## an O vacancy with 2 N in place of 2 O beside it near the interface of amorphous HfO2 on amorphous In2O3, 5.4 Å into the amorphous HfO2 from interface 1
HSE06 results
remark: one site in one model; this method missed its lab check
isotropic N-14 hyperfine coupling of the atom with the most spin (charge state +3): 21.7 MHz

## Si4O5N2 on Si(001), Si dangling bond (backed by three Si, a model of the Pb1 centre) with N in place of the Si near the interface, 1.1 Å into the Si from interface 2
HSE06 results
remark: one site in one model; this method missed its lab check
isotropic N-14 hyperfine coupling of the atom with the most spin (charge state +1): 20.2 MHz